DFT results

Within rVV10, MnFeSSe in Pmm2 (remark: doubtful) is found to have a D(E) averaged from about 0.2 eV below to about 0.2 eV above EF of 0.658 states/eV per atom, a mean Fermi speed of 1.661 10⁵ m/s, a spin polarization ratio near the Fermi energy of -23.57 % and a maximum site-projected spin moment of 2.586 Bohr magnetons. Within PET-OMat-S+D3(BJ) (machine-learned potential), In6Se5S in Cm is found to have a compression modulus of 28 GPa.